Q: What does DFT (r2SCAN) give for Gd4NiHf2O12 (P1)?
A: The density is 8.52 g/cm³, the energy above competing phases is 58 meV/atom and the cohesive energy is 6.84 eV/atom.

Q: What does r²SCAN+rVV10 give for Sr20Ag33 (C2/m)?
A: The density is 6.22 g/cm³, the energy above competing phases is 33 meV/atom, the cohesive energy is 2.94 eV/atom and the states at Fermi level is 0.38 per eV per atom.

Task: estimate the DFT (r2SCAN) result for Ba2LaAc2AsS4 (I4/mmm).
Answer: density 5.86 g/cm³, energy above competing phases 19 meV/atom, cohesive energy 5.24 eV/atom and states at Fermi level 0.32 per eV per atom

Q: What does HSEsol give for RbPb26Se26F (Cm)?
A: The density is 8.14 g/cm³ and the energy above competing phases is 20 meV/atom.

Task: estimate the DFT (r2SCAN) result for Bi2GeTeO8 (P-1).
Answer: density 8.42 g/cm³, energy above competing phases 23 meV/atom and cohesive energy 4.17 eV/atom

Task: estimate the DFT (r2SCAN) result for Cs2Cd2O3 (C2/m).
Answer: density 5.77 g/cm³ and cohesive energy 2.97 eV/atom

Q: What does r²SCAN+U give for Li3FeO4 (P2/c)?
A: The density is 3.57 g/cm³ and the energy above competing phases is -17 meV/atom.

Task: estimate the r²SCAN+rVV10 result for RbBiSe2 (P6_3/mmc).
Answer: density 5.93 g/cm³, energy above competing phases -40 meV/atom and cohesive energy 3.09 eV/atom

Task: estimate the DFT (r2SCAN) result for MgSc8In22TcS48 (R3).
Answer: density 4.32 g/cm³, energy above competing phases 55 meV/atom and cohesive energy 4.03 eV/atom

Q: What does r²SCAN+rVV10 give for TlBaCaY(C2O4)4·8H2O (I-4)?
A: The density is 2.76 g/cm³ and the energy above competing phases is 38 meV/atom.

Q: What does r²SCAN+U give for CrV3MoO12 (C2)?
A: The density is 4.09 g/cm³ and the energy above competing phases is 44 meV/atom.

Q: What does r²SCAN+rVV10 give for Sr5Bi2Te2 (P2_1/c)?
A: The density is 5.50 g/cm³ and the cohesive energy is 3.73 eV/atom.

Q: What does DFT (r2SCAN) give for Tb4WGa12 (Im-3m)?
A: The density is 8.60 g/cm³, the energy above competing phases is 50 meV/atom and the states at Fermi level is 0.37 per eV per atom.

Task: estimate the DFT (r2SCAN) result for Zr3Ir4Si4 (Immm).
Answer: density 11.04 g/cm³, energy above competing phases 43 meV/atom, cohesive energy 6.91 eV/atom and states at Fermi level 0.46 per eV per atom

Task: estimate the DFT (r2SCAN) result for Co4Si (P-1).
Answer: density 8.23 g/cm³, energy above competing phases 73 meV/atom, cohesive energy 4.83 eV/atom and states at Fermi level 0.73 per eV per atom

Q: What does DFT (r2SCAN) give for Hf3NiPt2 (Pnma)?
A: The density is 15.28 g/cm³, the energy above competing phases is 38 meV/atom, the cohesive energy is 6.79 eV/atom and the states at Fermi level is 0.67 per eV per atom.

Q: What does DFT (r2SCAN) give for NaLa10Ni2Ru8Si8O (Amm2)?
A: The density is 6.43 g/cm³, the energy above competing phases is 38 meV/atom, the cohesive energy is 5.55 eV/atom and the states at Fermi level is 0.57 per eV per atom.

Q: What does r²SCAN+U give for tungsten(III) oxide (R-3c)?
A: The density is 11.84 g/cm³.

Task: estimate the r²SCAN+rVV10 result for SrRh2Bi2 (P4/nmm).
Answer: density 9.94 g/cm³, energy above competing phases 22 meV/atom, cohesive energy 4.21 eV/atom and states at Fermi level 0.54 per eV per atom

Q: What does DFT (r2SCAN) give for Fe2Co3Al (P4/nmm)?
A: The density is 7.66 g/cm³, the energy above competing phases is -5 meV/atom, the cohesive energy is 4.86 eV/atom and the states at Fermi level is 0.16 per eV per atom.

Task: estimate the DFT (r2SCAN) result for ZnSn5(PO4)6 (R3).
Answer: density 4.25 g/cm³, energy above competing phases 18 meV/atom and cohesive energy 5.08 eV/atom

Task: estimate the r²SCAN+rVV10 result for Cs8PdI6 (I4/mmm).
Answer: density 4.44 g/cm³, energy above competing phases 40 meV/atom and cohesive energy 2.70 eV/atom

Q: What does r²SCAN+rVV10 give for indium(III) selenide (Fddd)?
A: The density is 5.97 g/cm³ and the cohesive energy is 3.32 eV/atom.
When In2Se3 (hexagonal) is measured, the density is 5.8 g/cm³ (298 K). When In2Se3 (phase not stated) is measured, the cohesive energy is 3.05 eV per atom (heats of formation).

Q: What does DFT (r2SCAN) give for TiTa3Re4 (R-3m)?
A: The density is 17.43 g/cm³, the energy above competing phases is -1 meV/atom, the cohesive energy is 7.85 eV/atom and the states at Fermi level is 0.55 per eV per atom.